MnY2Se4 (Fd-3m) was studied in DFT-PBE, where its net spin moment equals 0.71 Bohr magnetons per atom.

ZrSn4Se10 (P-3m1) (using the Sn4GeSe10 cell parameters) was studied in PBE+D3(BJ), where its mean nearest-neighbour (NN) spacing equals 2.709 angstrom and its average Zr-site bond length (6 nearest neighbors) equals 2.693 angstrom.

Within DFT-PBEsol, LaYAl2O6 (Imm2) is found to have a volume of 10.5 Å3/atom.

WHfO5 (Pmma) was studied in DFT-PBEsol, where its VRH shear modulus G equals 85.09 GPa, its Young's modulus (Voigt–Reuss–Hill average) equals 224.3 GPa, its Voigt-Reuss-Hill Poisson ratio ν_VRH equals 0.318, its longitudinal sound velocity vl (polycrystalline) equals 6.159 km s⁻¹, its polycrystalline transverse sound velocity equals 3.182 km s⁻¹ and its Debye temperature (elastic) equals 457.2 K.

Within DFT-PBEsol, CuNiCo3 (R3m) (+0.8% strain applied along the [0001] axis) is found to have a volume of 10.6 Å3/atom.

Within DFT-PBEsol, Cu2SrGe2 (I4/mmm) is found to have an electronic density of states near the Fermi level (within about 0.2 eV) of 0.312 states/eV per atom, a direction-averaged Drude plasma frequency of 5.859 eV, an ab-plane unscreened plasma frequency of 5.333 eV, a free-carrier plasma energy in the c direction of 6.789 eV, a direction-averaged resistivity scaling figure of merit (ρ0λ) of 12.65 10⁻¹⁶ Ω m² and an in-plane ρλ product of 14.49 10⁻¹⁶ Ω m².

Within MACE-MPA-0 (machine-learned potential), GeZn6O7 (C2/m) is found to have a lowest zone-centre optic mode frequency (negative when imaginary) of -162.7 cm⁻¹.

Within DFT-PBEsol, Ga2Sc2SiO8 (C2/m) is found to have an average electron effective mass of 0.47 m_0.

Within DFT-PBE, La2RuBiO6 (R3) is found to have a net spin moment of 0.10 Bohr magnetons per atom.

Ti2W2S3Se5 (Pm) was studied in PBE+D3(BJ), where its volume equals 19.4 Å3/atom.

GaAlPSb (Pmm2) was studied in DFT-HSE06 (remark: doubtful: the step to a band edge, which was taken from another method's bands, may not hold here), where its calculated minimum direct band gap equals 1.029 eV.

NiCu3 (R-3m) (+1% biaxial strain in the (0001) plane, other dimensions held) was studied in DFT-PBE, where its calculated band-gap energy equals 0.00 eV. When unstrained Cu0.75Ni0.25 (alloy, Fm-3m) is measured, the band gap is 0 eV (metallic, no gap).

SnGe4SiN8 (Pm) (-1.6% uniaxial strain along [100]) was studied in MACE-MPA-0+D3(BJ) (machine-learned potential), where its volume equals 12.7 Å3/atom.

Within SevenNet-l3i5 (machine-learned potential), ordered RuGe0.25Si0.75 (Pm) is found to have a volume of 14.2 Å3/atom.

Within DFT-PBE, ReMoS2Se2 (P-6m2) (remark: doubtful: it includes the strain energy of another functional's geometry) is found to have a formation energy from the elements of -0.45 eV per atom.

Sr2HfFeO6 (Fm-3m) was studied in DFT-PBE, where its electronic density of states near the Fermi level (within about 0.2 eV) equals 0.341 states/eV per atom, its spin polarisation of the electronic states near the Fermi level equals -100 % and its maximum local spin moment equals 1.636 μ_B.

Within PET-OMat-S+D3(BJ) (machine-learned potential), K4OI2 (I4/mmm) ((100)-plane biaxial strain: +2%) is found to have a volume of 35.2 Å3/atom.

ordered W0.5Mo0.5Se2 (P-6m2) ((0001)-plane biaxial strain: +4.5%) was studied in vdW-DF-C09, where its strain energy equals 55.06 meV per atom and its average in-plane stress (tensile positive) equals 9.054 GPa.

Within rev-vdW-DF2, SnGeSb4Te8 (P2/m) (-1.5% strain applied along the [100] axis) is found to have a lattice parameter along the a axis of 7.408 angstrom, a lattice parameter b of 4.341 angstrom, a length of lattice vector c of 14.06 angstrom, a crystal density of 6.349 g/cc, a mean nearest-neighbour (NN) spacing of 3.024 angstrom and a shortest Sb nearest-neighbour distance of 3.011 angstrom.

SnTi2Ca3O9 (Amm2) was studied in LAK, where its average electron effective mass equals 1.07 m_0.

Ga4AlP5 (Imm2) (-3.6% biaxial strain in the (001) plane) was studied in revPBE+D3(BJ) (remark: doubtful: differences from other cells or methods may come from unequal k-meshes, smearings or other settings), where its average electron effective mass equals 0.31 m_0.

GaB2N3 (C2/m) was studied in DFT (LDA) (remark: doubtful), where its hole effective mass (harmonic mean over directions) equals 0.811 m_0.

Within DFT-PBE, WCS (C2/m) is found to have a volume of 12.0 Å3/atom.

Ga2B2N3As (Pmm2) (at 4 GPa) was studied in rVV10, where its average electron effective mass equals 0.21 m_0.